Computed values

Au2CdGeS2Se2 (C2, monoclinic) was studied in r²SCAN, where its ρ equals 6.512 g/cm^3, its avg. NN distance r_NN equals 2.367 Å, its lattice parameter along the a axis equals 11.50 Å, its length of lattice vector b equals 6.632 Å, its length of lattice vector c equals 6.476 Å and its conventional-cell β equals 124.2 degrees. Within HSE, TaGaO4 (Pnc2, orthorhombic) is found to have a ρ of 8.197 g/cm^3, an avg. NN distance r_NN of 1.926 Å, a lattice parameter along the a axis of 4.936 Å, a length of lattice vector b of 4.634 Å, a length of lattice vector c of 5.574 Å and an average Ga-site bond length (6 nearest neighbors) of 2.001 Å. Within GGA-PBEsol, Cu2Cd3Zr3 (P-62m, hexagonal) is found to have a ρ of 8.256 g/cm^3, an avg. NN distance r_NN of 2.807 Å, a lattice parameter along the a axis of 7.514 Å, a length of lattice vector c of 3.035 Å and an average Cd-site bond length (10 nearest neighbors) of 3.032 Å. Within r²SCAN, VTi2C2N (C2/m, monoclinic) is found to have a ρ of 5.376 g/cm^3, an avg. NN distance r_NN of 2.106 Å, a mean separation ⟨d⟩ between titanium and its 6 closest neighbors of 2.124 Å and a mean separation ⟨d⟩ between vanadium and its 6 closest neighbors of 2.107 Å. Zn2Cd2STe3 (Pm, monoclinic) was studied in r²SCAN, where its ρ equals 5.451 g/cm^3, its avg. NN distance r_NN equals 2.587 Å, its lattice parameter along the a axis equals 7.492 Å, its length of lattice vector b equals 4.345 Å, its length of lattice vector c equals 7.622 Å and its conventional-cell β equals 108.9 degrees. Within r²SCAN, TiZr3N2 (Amm2, orthorhombic) is found to have a ρ of 6.381 g/cm^3, an avg. NN distance r_NN of 2.183 Å, a lattice parameter along the a axis of 3.237 Å, a length of lattice vector b of 7.665 Å, a length of lattice vector c of 7.333 Å and a mean separation ⟨d⟩ between zirconium and its 3 closest neighbors of 2.266 Å. Within GGA-PBEsol, ScAlN2 (R3m) is found to have a ρ of 3.365 g/cm^3, an avg. NN distance r_NN of 1.958 Å, a lattice parameter along the a axis of 3.247 Å, a length of lattice vector c of 32.42 Å and an average Sc-site bond length (4 nearest neighbors) of 2.058 Å. Within GGA-PBEsol, TiPdAu (I4mm) is found to have a ρ of 12.44 g/cm^3, an avg. NN distance r_NN of 2.705 Å, a lattice parameter along the a axis of 3.333 Å, a length of lattice vector c of 8.444 Å and an average Pd-site bond length (14 nearest neighbors) of 2.923 Å. MgBaN4 (C2, monoclinic) was studied in r²SCAN, where its ρ equals 3.917 g/cm^3, its avg. NN distance r_NN equals 1.616 Å and its mean separation ⟨d⟩ between magnesium and its 10 closest neighbors equals 2.661 Å. Within HSE, IrPbKH6 (F-43m, cubic) is found to have a ρ of 6.439 g/cm^3, an avg. NN distance r_NN of 1.910 Å, a lattice parameter along the a axis of 7.712 Å and an average K-site bond length (12 nearest neighbors) of 2.738 Å. InRh2Ba (R-3m, rhombohedral) was studied in r²SCAN, where its ρ equals 7.338 g/cm^3, its avg. NN distance r_NN equals 2.755 Å, its lattice parameter along the a axis equals 4.649 Å, its length of lattice vector c equals 16.61 Å and its average In-site bond length (6 nearest neighbors) equals 2.690 Å. NbVPt3Zn (I4/mmm) was studied in r²SCAN, where its ρ equals 14.85 g/cm^3, its avg. NN distance r_NN equals 2.727 Å, its lattice parameter along the a axis equals 3.923 Å, its length of lattice vector c equals 23.09 Å, its mean separation ⟨d⟩ between vanadium and its 12 closest neighbors equals 2.774 Å and its mean separation ⟨d⟩ between niobium and its 12 closest neighbors equals 2.774 Å. Within r²SCAN, Hg8S3SeTe4 (P3m1) is found to have a ρ of 7.631 g/cm^3, an avg. NN distance r_NN of 2.659 Å, a lattice parameter along the a axis of 4.441 Å, a length of lattice vector c of 29.18 Å and an average Hg-site bond length (4 nearest neighbors) of 2.729 Å. Na4SeS (P4/mmm, tetragonal) (1:1 superlattice) was studied in GGA-PBEsol, where its ρ equals 2.314 g/cm^3, its avg. NN distance r_NN equals 2.852 Å, its lattice parameter along the a axis equals 4.685 Å, its length of lattice vector c equals 6.638 Å, its mean separation ⟨d⟩ between sulfur and its 8 closest neighbors equals 2.843 Å and its mean separation ⟨d⟩ between selenium and its 8 closest neighbors equals 2.899 Å. Ga5HfTi2 (I4mm, tetragonal) was studied in GGA-PBEsol, where its ρ equals 8.058 g/cm^3, its avg. NN distance r_NN equals 2.674 Å, its lattice parameter along the a axis equals 6.068 Å, its length of lattice vector c equals 6.971 Å and its average Ti-site bond length (14 nearest neighbors) equals 2.961 Å. In2HfN2 (R-3m) was studied in r2SCAN+D3(BJ), where its ρ equals 8.355 g/cm^3, its avg. NN distance r_NN equals 2.343 Å, its lattice parameter along the a axis equals 3.245 Å, its length of lattice vector c equals 28.52 Å and its average In-site bond length (3 nearest neighbors) equals 2.550 Å. Ca4CuZn (P4/mmm) was studied in r²SCAN, where its ρ equals 2.728 g/cm^3, its avg. NN distance r_NN equals 3.116 Å, its lattice parameter along the a axis equals 3.638 Å, its length of lattice vector c equals 13.30 Å and its average Cu-site bond length (8 nearest neighbors) equals 3.088 Å. Within rVV10, Bi2SnSe5 (P1) is found to have a ρ of 5.798 g/cm^3, an avg. NN distance r_NN of 2.661 Å, a lattice parameter along the a axis of 6.411 Å, a length of lattice vector b of 7.057 Å, a length of lattice vector c of 7.159 Å and an average Bi-site bond length (3 nearest neighbors) of 2.808 Å. VSc3P4 (P3m1, trigonal) was studied in GGA-PBEsol, where its ρ equals 3.799 g/cm^3, its avg. NN distance r_NN equals 2.530 Å, its lattice parameter along the a axis equals 3.588 Å, its length of lattice vector c equals 12.14 Å and its average Sc-site bond length (6 nearest neighbors) equals 2.613 Å. Al4P3N (Pm-3m, cubic) was studied in r²SCAN, where its ρ equals 3.120 g/cm^3, its avg. NN distance r_NN equals 2.427 Å, its lattice parameter along the a axis equals 4.854 Å, its mean separation ⟨d⟩ between nitrogen and its 6 closest neighbors equals 2.427 Å and its mean separation ⟨d⟩ between phosphorus and its 6 closest neighbors equals 2.427 Å. PdNb6W (I4/mmm, tetragonal) was studied in r²SCAN, where its ρ equals 10.14 g/cm^3, its avg. NN distance r_NN equals 2.810 Å, its lattice parameter along the a axis equals 4.606 Å, its length of lattice vector c equals 13.08 Å and its average W-site bond length (14 nearest neighbors) equals 2.998 Å. SrSiF6 (R-3, rhombohedral) was studied in r²SCAN, where its ρ equals 3.481 g/cm^3, its avg. NN distance r_NN equals 1.788 Å, its lattice parameter along the a axis equals 5.161 Å, its length of lattice vector c equals 14.25 Å and its average Sr-site bond length (6 nearest neighbors) equals 2.450 Å. Sr4SbAs (Cmcm, orthorhombic) was studied in r²SCAN, where its ρ equals 4.274 g/cm^3, its avg. NN distance r_NN equals 3.273 Å, its lattice parameter along the a axis equals 6.992 Å, its length of lattice vector b equals 17.34 Å, its length of lattice vector c equals 7.014 Å and its mean separation ⟨d⟩ between antimony and its 9 closest neighbors equals 3.479 Å. WNb5C3N3 (P3m1, trigonal) was studied in r²SCAN, where its ρ equals 9.343 g/cm^3, its avg. NN distance r_NN equals 2.193 Å, its lattice parameter along the a axis equals 3.001 Å, its length of lattice vector c equals 16.55 Å and its average W-site bond length (6 nearest neighbors) equals 2.174 Å. Within r²SCAN, SrHg2Mg2 (I4/mmm) is found to have a ρ of 6.780 g/cm^3, an avg. NN distance r_NN of 2.996 Å, a lattice parameter along the a axis of 4.535 Å, a length of lattice vector c of 12.80 Å and an average Mg-site bond length (4 nearest neighbors) of 2.865 Å. Cr2MnMo3V6 (Cmmm, orthorhombic) was studied in GGA-PBEsol, where its ρ equals 8.064 g/cm^3, its avg. NN distance r_NN equals 2.538 Å, its lattice parameter along the a axis equals 4.177 Å, its length of lattice vector b equals 12.53 Å, its length of lattice vector c equals 5.919 Å and its mean separation ⟨d⟩ between chromium and its 8 closest neighbors equals 2.524 Å. CaBeF4 (I41/a) was studied in r²SCAN, where its ρ equals 3.204 g/cm^3, its avg. NN distance r_NN equals 1.694 Å, its lattice parameter along the a axis equals 4.834 Å and its length of lattice vector c equals 11.10 Å. Au3Ag3Fr2S4 (P-1, triclinic) was studied in GGA-PBEsol, where its ρ equals 6.817 g/cm^3, its avg. NN distance r_NN equals 2.558 Å, its lattice parameter along the a axis equals 5.867 Å, its length of lattice vector b equals 8.183 Å, its length of lattice vector c equals 8.537 Å and its mean separation ⟨d⟩ between silver and its 2 closest neighbors equals 2.372 Å. Within GGA-PBEsol, AgCuMo5Ti (Pmm2, orthorhombic) is found to have a ρ of 9.671 g/cm^3, an avg. NN distance r_NN of 2.487 Å, a lattice parameter along the a axis of 4.931 Å, a length of lattice vector b of 4.937 Å, a length of lattice vector c of 4.931 Å and an average Cu-site bond length (12 nearest neighbors) of 2.745 Å. Within r2SCAN+D3(BJ), Hf3TaSe6Te2 (P2/m) is found to have a ρ of 7.766 g/cm^3, an avg. NN distance r_NN of 2.674 Å, a lattice parameter along the a axis of 6.465 Å, a length of lattice vector b of 3.720 Å, a length of lattice vector c of 12.85 Å and a conventional-cell β of 90.46 degrees. AuCd2GaO4 (I-42m) was studied in r²SCAN, where its ρ equals 7.718 g/cm^3, its avg. NN distance r_NN equals 2.001 Å, its lattice parameter along the a axis equals 5.163 Å, its length of lattice vector c equals 8.969 Å and its average Au-site bond length (4 nearest neighbors) equals 2.388 Å. PtV2S2Se4 (P3m1, trigonal) was studied in rVV10, where its ρ equals 6.053 g/cm^3, its avg. NN distance r_NN equals 2.488 Å, its lattice parameter along the a axis equals 3.547 Å, its length of lattice vector c equals 17.05 Å and its average V-site bond length (6 nearest neighbors) equals 2.519 Å.